Within HSE06, the point defect Cl<sub>O</sub> in monoclinic O<sub>2</sub>Zr (P2<sub>1</sub>/c) (charge 0, spin 1/2, on the O site with 3 Zr at a mean 2.09 Å, about C1 symmetry, nucleus: Zr with 7 O at 2.06 to 2.30 Å, 5.58 Å from the atom with the most spin) (remark: hardly checked against measurements for such a metal; the orbital term is left out, and may be large; the isotropic part lacks core polarization) is found to have an axial ⁹¹Zr hyperfine coupling b (A∥ = a + 2b) of 0.31 MHz. Within DD-PBE0 on HSE06 geometries, a v<sub>O</sub>-v<sub>Hf</sub> pair in ordered Hf<sub>0.5</sub>Zr<sub>0.5</sub>O<sub>2</sub> (Pc) (polar orthorhombic phase, Hf and Zr in alternate (001) planes, charge -3, spin 1/2, on the O site with 2 Hf and 1 Zr at a mean 2.11 Å, about C1 symmetry, nucleus: Zr with 6 O at 2.02 to 2.28 Å, with the most spin) (remark: hardly checked against measurements for such a metal; the orbital term is left out, and may be large; the isotropic part lacks core polarization) is found to have an axial ⁹¹Zr hyperfine coupling b (A∥ = a + 2b) of -13.2 MHz.